Calculated properties

thermal ALD of Ir on Ir(111) from Ir(cod)Cp, then O3, doses: 10 Pa for 2 s then 100 Pa for 10 s, with 5 s purges, cod: 1,5-cyclooctadiene
functional: a mean-field microkinetic model on rev-vdW-DF2 (worse than guessing on published processes)
remark: this model missed its lab check; the model has no sink for the precursor's carbon, so any that stays limits growth; saturation is unsure, as dense layers rebuild the surface; no growth of Ir, with solid IrO2 favoured; that may be false, as this functional puts deposition too far uphill
net Ir loading per cycle at T = 100 °C: 0.00 atoms/nm²
net Ir loading per cycle at T = 200 °C: 0.00 atoms/nm²
net Ir loading per cycle at T = 300 °C: -0.026 atoms/nm²